Simulation summary

ZrRhAs (P-62m), (10-10) surface, 5.7 Å film / GGA-PBEsol (remark: doubtful: the cells may differ in a second way, such as a distortion that only some of them made, so their differences needn't come from the stated change) / surface energy per unit area: 2.2 J/m²
tetragonal lithium orthoniobate(100) surface (I4/mmm), 8.2 Å thick film / r²SCAN+D3(BJ) / surface energy per unit area: 0.8 J/m²
Cu5Si (P-62m), (10-10) surface, 15.2 Å film / r²SCAN / surface energy per unit area: 1.6 J/m²
trigonal La3Bi2Se(10-10) surface (P-3m1), 11.7 Å thick film / r²SCAN / surface energy per unit area: 1.3 J/m²
ScNiC2 (P4/nmm), (100) surface, 6.7 Å film / SG4 (remark: doubtful: it includes the strain energy of another functional's geometry) / surface energy per unit area: 2.3 J/m²
Ca2AuGa (P4/mmm), (110) surface, 5.0 Å film / r²SCAN / surface energy per unit area: 0.7 J/m²
monoclinic Zr4BTe4(010) surface (C2/m), 7.5 Å thick film / GGA-PBEsol / surface energy per unit area: 1.2 J/m²
monoclinic IrSb2(010) surface (P21/c), 9.8 Å thick film / LDA (remark: doubtful: it includes the strain energy of another functional's geometry) / surface energy per unit area: 1.4 J/m²
NbRuGe (P-6m2), (11-20) surface, 6.4 Å film / GGA-PBEsol / surface energy per unit area: 2.5 J/m²
tetragonal MoRh2Co(100) surface (I4/mmm), 7.5 Å thick film / GGA-PBEsol / surface energy per unit area: 3.0 J/m²
α′-Ag3In (Pm-3m), (311) surface, 7.5 Å film / PET-OMat-S (machine-learned potential) / surface energy per unit area: 0.7 J/m²
geikielite (magnesium titanate) (R-3), (10-11) surface, 4.2 Å thick film / rigid-ion Morse (force field) (remark: doubtful) / surface energy per unit area: 1.1 J/m²
Hf2PdSi2 (C2/m), (100) surface, 4.5 Å film / r²SCAN / surface energy per unit area: 2.2 J/m²
orthorhombic ordered Ba0.5Sr0.5Al(110) surface (Cmcm), 8.8 Å thick film / mBEEF (remark: doubtful: it includes the strain energy of another functional's geometry) / surface energy per unit area: 0.7 J/m²
orthorhombic CaAg2Sn(100) surface (Pmmn), 12.2 Å thick film / PET-OMat-S (machine-learned potential) / surface energy per unit area: 0.6 J/m²
orthorhombic SrMg5Pd2(010) surface (Immm), 8.2 Å thick film / GGA-PBEsol / surface energy per unit area: 0.8 J/m²
tetragonal ordered Sr0.5Ca0.5O(110) surface (P4/mmm), 22.3 Å thick film / r²SCAN / surface energy per unit area: 0.6 J/m²
orthorhombic Nb3WMo2(100) surface (Cmmm), 9.0 Å thick film / GGA-PBEsol (remark: doubtful: the cells may differ in a second way, such as a distortion that only some of them made, so their differences needn't come from the stated change) / surface energy per unit area: 2.9 J/m²
tetragonal ScHfTi2Sb2(100) surface (I4mm), 3.9 Å thick film / r²SCAN / surface energy per unit area: 1.6 J/m²
monoclinic Pb2Ti3O8(110) surface (C2/m), 10.6 Å thick film / r²SCAN+rVV10 / surface energy per unit area: 0.8 J/m²
Sc6Ge2PTe3 (C2/m), (010) surface, 17.7 Å film / r²SCAN / surface energy per unit area: 1.3 J/m²
orthorhombic TaIr5(010) surface (Cmmm), 17.4 Å thick film / WC (remark: doubtful: it includes the strain energy of another functional's geometry) / surface energy per unit area: 3.0 J/m²
vacancy-ordered double perovskite cesium hexabromostannate(111) surface (Fm-3m), 18.7 Å thick film / r²SCAN / surface energy per unit area: 0.1 J/m²
hexagonal Ti3Co2Au3(10-10) surface (P-62m), 11.8 Å thick film / vdW-DF3-opt2 (remark: doubtful: it includes the strain energy of another functional's geometry) / surface energy per unit area: 2.6 J/m²
tetragonal Hf5Ru4Ni(110) surface (P4/mmm), 4.5 Å thick film / HSE (remark: doubtful: it includes the strain energy of another functional's geometry) / surface energy per unit area: 2.2 J/m²
rhombohedral La2Zr3Zn2(11-20) surface (R3m), 12.7 Å thick film / MACE-MPA-0 (machine-learned potential) / surface energy per unit area: 1.0 J/m²
Ti2CoGa (P4/mmm), (110) surface, 3.9 Å film / AM05 (remark: doubtful: it includes the strain energy of another functional's geometry) / surface energy per unit area: 2.0 J/m²
Li2PtF6 (P42/mnm), (100) surface, 4.6 Å film / HSE (remark: doubtful: it includes the strain energy of another functional's geometry) / surface energy per unit area: 1.1 J/m²
hexagonal Sc2SnN(11-20) surface (P63/mmc), 8.2 Å thick film / SevenNet-0 (machine-learned potential) / surface energy per unit area: 1.0 J/m²
La2Al2Se (R-3m), (10-11) surface, 14.9 Å film / GGA-PBEsol / surface energy per unit area: 1.2 J/m²
tetragonal In2Ga2AlAs5(100) surface (I-4m2), 8.2 Å thick film / LDA (remark: doubtful: it includes the strain energy of another functional's geometry) / surface energy per unit area: 0.8 J/m²
orthorhombic Sc6Au5Ga(010) surface (Cmmm), 7.1 Å thick film / r²SCAN / surface energy per unit area: 1.2 J/m²